| formula | symmetry | system | theory | remark | result |
|---|---|---|---|---|---|
| wurtzite GaN | P63mc, hexagonal | gallium-site niobium, 1E20 defects/cc, defect charge +2, free-carrier scattering off | HSE06 (partly with r2SCAN force constants) + T-matrix and Boltzmann transport | the same calculation in r2SCAN missed its lab check on dopants that give free carriers; the defect's scattering is probably a little low; from a small supercell, whose images affect the defect strongly | mean inverse phonon lifetime at 1 THz from defect-induced force-constant changes alone 0.050 ns⁻¹; mean inverse phonon lifetime at 1.5 THz from defect-induced force-constant changes alone 0.25 ns⁻¹; mean inverse phonon lifetime at 2 THz from defect-induced force-constant changes alone 0.77 ns⁻¹; mean inverse phonon lifetime at 3 THz from defect-induced force-constant changes alone 3.6 ns⁻¹; mean inverse phonon lifetime at 4 THz from defect-induced force-constant changes alone 12 ns⁻¹; mean inverse phonon lifetime at 6 THz from defect-induced force-constant changes alone 35 ns⁻¹ |
| beta-Si3N4 | P63/m, hexagonal | nitrogen-site germanium, charge +3, on the N site with 3 Si at 1.73 to 1.74 Å, atom: Ge with 6 N at 2.31 to 2.96 Å and 5 Si at 2.81 to 2.97 Å, part of the defect | r2SCAN ΔSCF | such values missed their lab check | Ge 2p binding energy minus that of germanium substituting for silicon in charge state 0 1.68 eV; initial-state component of the Ge 2p XPS chemical shift, referenced to germanium substituting for silicon in the 0 charge state 2.12 eV; Ge 2p XPS shift due to final-state effects (referenced to germanium substituting for silicon in the 0 charge state) -0.44 eV |
| reaction AlH2(EtCp)* → AlH2* + (EtCp)* on Al/Ni-terminated NiAl(110) | - | - | harmonic transition-state theory on rev-vdW-DF2 | this method missed its lab check on barriers; the saddle has no imaginary mode on a rigid slab; the barrier may be far too high, as the path may not begin at the reactant's lowest pose; DFT didn't follow the whole path; the saddle is mainly another motion than the bond's breaking | decadic logarithm of the forward rate coefficient in s⁻¹ at 200 °C 5.2; decadic logarithm of the forward rate coefficient in s⁻¹ at 300 °C 6.3; decadic logarithm of the forward rate coefficient in s⁻¹ at 400 °C 7.1; log₁₀(k_−1/s⁻¹), reverse step, per site with θ = 1 for each reacting adsorbate, T = 300 °C 9.9; reactive sticking coefficient at 300 °C (log10) 0.0 |
| further O atom added to Mo(110) with an existing O coverage of 8.0 atoms nm⁻² | - | 1.12 nm² of surface per periodic cell | rev-vdW-DF2 | - | nearest surface Mo distance from adsorbate O 2.00 Å |
| Mg-doped, O-deficient tetragonal HfO2 (P42/nmc) with Mg on 3.12% of cation sites and compensating vacancies on 1.56% of O sites | - | in-plane cell vectors of the polar phase's (111) plane scaled by -2% biaxial strain, own orientation of lowest energy, one special quasi-random Hf31MgO63 cell | r2SCAN+rVV10 | this method missed its lab check; the tetragonal cell is distorted, and is tetragonal only on average; linear only in small fields | average clamped static dielectric constant 40.1; static permittivity normal to the film at fixed strain, with its fourfold axis at about 55° to the film's normal 48.0; lowest principal low-frequency permittivity at constant strain, electronic plus ionic 18.3; intermediate principal component of the static permittivity tensor (clamped) 41.3; largest principal static dielectric constant at fixed strain 60.9 |
| one Hf atom filling a monovacancy 3.7 Å beneath the Cu(110) surface | - | - | BEEF-vdW on rescaled rev-vdW-DF2 geometries | the same calculation in rev-vdW-DF2 missed its lab check on pure metals | formation energy of substitutional Hf on the Cu site (referenced to the elemental solids) 0.36 eV |
| monoclinic ZrO2 | P21/c | interstitial F, charge -1, atom: F with 3 Zr at 2.18 to 2.44 Å and 6 O at 2.28 to 2.62 Å, part of the defect | r2SCAN ΔSCF | such values missed their lab check, which had only other elements | F 1s binding energy minus that of fluorine substituting for oxygen in charge state +1 -1.95 eV; initial-state component of the F 1s XPS chemical shift, referenced to fluorine substituting for oxygen in the +1 charge state -1.76 eV; F 1s XPS shift due to final-state effects (referenced to fluorine substituting for oxygen in the +1 charge state) -0.19 eV |
| monoclinic HfO2 | P21/c, monoclinic | hafnium interstitial, spin-polarized, total moment 1 μB at charge state +3 and 0 μB at charge state +2 | HSE06 | such values missed their lab check | full width at half maximum of the emission band at 0 K for electron capture at charge +3 0.42 eV |